Simulation summary

## SnSi2O6 (C2)
HSE06@PBE results
theoretical band gap: 5.2 eV

## AlSb (aluminium antimonide), (110) surface, d_slab = 8.7 Å
revPBE+D3 results
remark: doubtful: it includes the strain energy of another functional's geometry
surface energy: 0.7 J/m²

## Sn6CuAu5(10-10) surface (P-3m1), d_slab = 11.4 Å
PBE results
density of states within about 0.2 eV of the Fermi level: 0.512 states/eV per atom

## CdF2 (I4/mmm), O substituting for F, under -1.2% of biaxial strain in the (001) plane, 4.17% O
PBEsol results
net spin moment of the cell: 1 μB
largest spin moment on one atom: 0.696 μB

## NiRu (R-3m)
PET-OMat-S (machine-learned potential) results
energy of formation: 0.2 eV per atom

## ordered Cs0.5K0.5Br, (11-20)-oriented film, ~7 Å thick, outermost Cs replaced by Tl
PBEsol results
electron affinity: 2.3 eV

## InBP2(11-20) surface (P3m1), d_slab = 5.5 Å
PBEsol results
remark: doubtful
work function: 5.1 eV

## Mn2V2O7 (manganese(II) pyrovanadate) (C2/m), oxygen-site phosphorus (4-fold site), substituted fraction x = 1/21
r2SCAN results
net spin moment of the cell: 29 μB
largest spin moment on one atom: 3.866 μB

## CsLiMoO4 (caesium lithium molybdate) (F-43m), lithium-site cobalt, substituted fraction x = 1/4
PBEsol results
substitution energy: 4.4 eV

## Ga3As2Sb (Imm2), (010) surface, 18.5 Å film
HSE06@PBE results
theoretical smallest direct gap: 1.100 eV

## rutile germanium(IV) oxide(101) surface (P42/mnm), d_slab = 9.7 Å
PBEsol results
mean distance to the nearest neighbour: 1.815 Å
distance between the film's outermost nuclei: 9.061 Å
shortest distance between two atoms: 1.759 Å

## Sr3Ir2O7 (Ccce), neutral O vacancy (site 1 of 3), 48-atom cell
r2SCAN results
remark: doubtful
density of states within about 0.4 eV of the Fermi level: 0.510 states/eV per atom

## AgTi(100) surface (P4/nmm), d_slab = 7.1 Å
LDA results
surface energy: 2.0 J/m²

## Ti3LaSi4 (Pm)
r2SCAN results
remark: doubtful
lattice constant c: 7.413 Å

## zinc-blende cadmium(II) selenide(110) surface, d_slab = 8.8 Å
revPBE results
remark: doubtful: it includes the strain energy of another functional's geometry
surface energy: 0.2 J/m²

## CdZnO2 (P3m1)
r²SCANh results
theoretical widest gap near the Fermi level: 1.190 eV
theoretical gap between filled and empty levels: 1.190 eV

## Fe2AsI, arsenic-site tellurium in a sheet, with 25% tellurium
PBE results
height between the outermost atoms: 3.868 Å
mean distance from the doped site to its 4 nearest neighbours: 2.622 Å
change in area per atom: 1.973 %

## Ni5PtMn2 (P4/mmm)
PBEsol results
lattice constant a: 5.071 Å
lattice constant c: 3.571 Å

## Hf2ZrS5Te (Cm)
PBE+D3(BJ) results
volume: 23 Å³ per atom

## MgSnN2 (magnesium tin nitride) (P-6m2)
PBE results
remark: doubtful
density of states within about 0.2 eV of the Fermi level: 0.047 states/eV per atom

## ReNbSi (P-62m), silicon-site germanium (6-fold site), with 16.7% germanium
LDA results
density of states within about 0.4 eV of the Fermi level: 0.620 states/eV per atom

## LuSi2 (lutetium disilicide) (P6/mmm), neutral lutetium vacancy, 36-atom simulation cell
PBE+D3 results
density of states within about 0.4 eV of the Fermi level: 0.468 states/eV per atom

## ordered HfGe0.5Si0.5O4 (I-4), neutral hafnium vacancy (site 1 of 2), 24-atom cell, μ_i = μ_i(pure element)
SevenNet-l3i5 (machine-learned potential) results
defect formation energy: 16.6 eV

## BN (boron nitride) (Fmm2), free-standing 2D crystal, layer number N = 1
HSE06@PBE results
ionization potential: 6.6 eV